Within RPBE on r2SCAN geometries, zinc diffusion by exchange with a vacancy in NbSi₂ (P6₂22, hexagonal) (substitutional on the Si site, paired with V_Si) (remark: not checked against measurements; activation energies built on it missed their lab check) is found to have a migration energy along [001] of 0.77 eV, an upper bound on the migration barrier for three-dimensional diffusion of 0.82 eV and a peak energy of the highest impurity–vacancy exchange step, measured from the most strongly bound impurity–vacancy pair of 0.72 eV. Diffusion of oxygen-site carbon via oxygen vacancies in theta-Al₂O₃ (path: the lowest for long-range travel along one line, charge -2) was studied in HSE06 (remark: not checked against measurements), where its migration energy equals 3.96 eV. Within PBEsol, diffusion of the interstitial H along the coincidence interface of RuAl(110) with O-terminated α-quartz SiO2(0001) (domain-matched at 10:6 surface unit cells, 0° twist, SiO₂ carrying strains of 1.1% and -1%) (remark: the same calculation in r2SCAN missed its lab check; an idealized interface; some host atoms leave their sites in the lowest form; not relaxed in its magnetic state; the interface was relaxed in a higher electronic state) is found to have a migration energy along [001] of 1.16 eV, a migration energy along [11̄0] of 0.89 eV, a lowest-direction migration energy relative to bulk of 0.71 eV and a migration barrier in the easiest direction minus the bulk's, plus the segregation energy of -0.31 eV. Within optB86b-vdW on r2SCAN geometries, tungsten diffusing interstitially in Nb₂N (P3̄1m, trigonal) (remark: not checked against measurements; a lower path may be missing) is found to have an E_m in the (001) plane of 2.10 eV and an upper bound on the migration barrier for three-dimensional diffusion of 2.27 eV. Within optB86b-vdW on r2SCAN geometries, germanium diffusion by exchange with a vacancy in Ni₂Al₃ (P3̄m1, trigonal) (substitutional on the Al site, paired with V_Al) (remark: not checked against measurements; an upper bound; activation energies built on it missed their lab check) is found to have an E_m in the (001) plane of 0.75 eV, an upper bound on the migration barrier for three-dimensional diffusion of 1.09 eV and a peak energy of the highest impurity–vacancy exchange step, measured from the most strongly bound impurity–vacancy pair of 0.62 eV. Zirconium diffusion by exchange with a vacancy in AuAl₂ (Fm3̄m, cubic) (substitutional on the Al site, paired with V_Al) was studied in RPBE on r2SCAN geometries (remark: not checked against measurements; activation energies built on it missed their lab check), where its 3D migration barrier equals 0.81 eV and its peak energy of the highest impurity–vacancy exchange step, measured from the most strongly bound impurity–vacancy pair equals 0.66 eV. Within RPBE on r2SCAN geometries, zinc diffusion by exchange with a vacancy in Nb₄N₃ (I4/mmm, tetragonal) (substitutional on the Nb site, paired with V_Nb) (remark: not checked against measurements; activation energies built on it missed their lab check) is found to have an E_m in the (001) plane of 3.36 eV, an upper bound on the migration barrier for three-dimensional diffusion of 3.98 eV and a peak energy of the highest impurity–vacancy exchange step, measured from the most strongly bound impurity–vacancy pair of 1.20 eV. Mo migration by the vacancy mechanism in V2AlC (P63/mmc) (on Al's site, paired with a vacancy of Al) was studied in optB86b-vdW on r2SCAN geometries (remark: not checked against measurements; activation energies built on it missed their lab check), where its E_m in the (001) plane equals 1.17 eV and its peak energy of the highest impurity–vacancy exchange step, measured from the most strongly bound impurity–vacancy pair equals 1.17 eV.